crystal & case & theory & remark & result \\
\hline
cleavage by H$_{3}$PO$_{4}$ in water of the Si–N bond of a corner Si(OH)-NH unit in the silicon nitride cage cluster Si$_{4}$(NH)$_{6}$ with its remaining corners capped by H & microsolvated by 3 extra waters, 1 mol/L etchant, associative route & PBE0-D3(BJ)/SMD//B3LYP-D4 & this method missed its lab check; ωB97M-V's Si-N barriers are far below those from measured etch rates & Gibbs energy barrier at 25 °C (largest rise from the reactants or any minimum reached first) 20.3 kJ/mol; log10 of the Eyring rate per bond in s⁻¹ (25 °C, 1 mol/L of etchant) 9.2 \\
the aqueous oxidation of the Si-Si bond of SiH2(OH)-Si(GeH3)3 (a cluster model of SiGe) by peracetic acid & 3 further explicit waters, etchant at 1 mol/L, multistep oxidation & ωB97M-V/SMD//B3LYP-D4 & this method missed its lab check & Gibbs energy barrier at 25 °C (largest rise from the reactants or any minimum reached first) 79.7 kJ/mol; log10 of the Eyring rate per bond in s⁻¹ (25 °C, 1 mol/L of etchant) -1.2; log10 of the second-order Eyring rate constant per bond in L mol⁻¹ s⁻¹ (25 °C, dilute limit) -1.2 \\